First-principles data

Formula	Symmetry	Case	Functional	Remark	ΔE_sub [eV]
Ge2Sb2Te5	Cm	point defect Pb_{Sb} (site 1 of 2), substitution level 1/8	PBE	doubtful	-0.2
zinc blende InAs	F-43m	point defect Pb_{In}, substitution level 1/16	LDA	doubtful	1.1
MoSeTe	P-6m2	point defect Sb_{Se}, substitution level 1/8	LDA	doubtful: it includes the strain energy of another functional's geometry	1.6
ordered AlP0.5As0.5	R3m	point defect Se_{As}, substitution level 1/13	PBE+D3(BJ)	doubtful: it includes the strain energy of another functional's geometry	0.1
Y2CO	R-3m	Cl substituting for O, 1 in 7	LDA	doubtful: it includes the strain energy of another functional's geometry	3.3
rock salt ScP	Fm-3m	point defect Zr_{Sc}, substitution level 1/16	PBEsol	-	-0.1
Nb3CN2	P-6m2	O substituting for C, 1 in 4	PBEsol	-	-3.9
ThPd4Al8	C2/m	Fe substituting for Pd, 1 in 8	r2SCAN	-	1.7
LaCuOS	P4/nmm	point defect As_{S}, substitution level 1/8	r2SCAN	-	1.7
Pt5NiGe3Si	Amm2	As substituting for Ge (7-fold site), 1 in 9	PBEsol	-	0.6
ZrSSe	C2/m	Br substituting for S, 1 in 12	PBE+D3(BJ)	-	0.0
stishovite (SiO2)	P4_2/mnm	point defect F_{O}, substitution level 1/16	r2SCAN	doubtful	5.2